First-principles data

orthorhombic SrTiSi₂O₇ (Cmcm), neutral Sr vacancy defect, Sr-rich by r²SCAN → formation energy without structural relaxation 12.29 eV